Simulation summary

At the vdW-DF-C09 level, a thin (001)-oriented layer of Co7Ti2 (approx. thickness 12 Å, Ir instead of the outermost Co) shows a total magnetic moment per atom of 0.53 μB per atom.